Simulation summary

hexagonal OsB2, 189Os Mössbauer spectroscopy | r2SCAN | Os isomer shift relative to a ¹⁸⁹Ir source 0.42 mm/s
Y2Zr2O7 (space group No. 12) | r2SCAN | shear modulus G 23.2 GPa | Young's modulus 64.8 GPa | ν 0.40 | theoretical density 4.37 g/cm^3 | bulk modulus of elasticity 89.5 GPa | A_U 22
Hf3ZrPt2 (space group No. 99) | r2SCAN | density of states at the Fermi energy including spin-orbit interaction 0.47 per eV per atom | E_coh with spin-orbit coupling 6.44 eV/atom
Ca2Mg3Pd (space group No. 166) | r2SCAN | n(Pd 4d) per atom summed over filled states 9.7 | palladium 4d band centre (filled states only, Fermi level at zero) -2.67 eV
LiTlSiF6 (space group No. 149) | r2SCAN | energy separation between the two highest valence bands 1.32 eV
Ca2SnGeSe4 (space group No. 10) | r2SCAN+rVV10 | elastic stiffness C46 17.5 GPa
La8As3Te4Se (space group R-3m) | r2SCAN+rVV10 | mean La Bader volume 24.0 Å3 | mean As Bader volume 35.5 Å3 | mean Te Bader volume 42.5 Å3 | mean Se Bader volume 33.8 Å3
B2 NpAs | r2SCAN | imaginary part of the interband dielectric function at 0.5 eV 40 | imaginary part of the interband dielectric function at 0.75 eV 33 | imaginary part of the interband dielectric function at 1 eV 18 | imaginary part of the interband dielectric function at 1.25 eV 15 | imaginary part of the interband dielectric function at 1.5 eV 15 | imaginary part of the interband dielectric function at 2 eV 15
C2H8Li2N10O3 (space group No. 2) | r2SCAN+rVV10 | elastic stiffness C24 -10.0 GPa | elastic stiffness C25 0.2 GPa | elastic stiffness C26 1.2 GPa | elastic stiffness C34 -15.6 GPa | elastic stiffness C35 4.2 GPa | elastic stiffness C36 -4.0 GPa
CrRu5 (space group Cm) | r2SCAN | computed band gap 0.00 eV
HfZrRh2Bi2 (space group Pm) | r2SCAN | formation enthalpy -0.79 eV/atom
Pt2SnSb3 (space group No. 6), 119Sn Mössbauer spectroscopy | r2SCAN | Sn Mössbauer shift δ (w.r.t. CaSnO3 or SnO2) 2.05 mm/s | quadrupole splitting (QS) at the Sn site 0.87 mm/s | V_zz(Sn) -10.4 ×10²¹ V/m² | quadrupole asymmetry parameter for tin 0.19
ScRuRhGa (space group No. 216) | r2SCAN | mean Sc Bader volume 9.3 Å3 | mean Ru Bader volume 18.6 Å3 | mean Rh Bader volume 18.6 Å3 | mean Ga Bader volume 12.8 Å3
CuInZrTe2Se (space group No. 63) | r2SCAN+rVV10 | shear modulus G 28.5 GPa | Young's modulus 69.5 GPa | ν 0.22 | theoretical density 6.63 g/cm^3 | bulk modulus of elasticity 40.6 GPa | A_U 0.43
RbKSiTe2S (space group C2/m) | HSE06 | computed minimum vertical gap between the valence and conduction bands 2.54 eV | computed band gap with SOC 2.42 eV | computed direct band gap with SOC 2.44 eV
LiFe(AsO4)(CO3) (space group P1) | HSE06 | computed minimum vertical gap between the valence and conduction bands 1.47 eV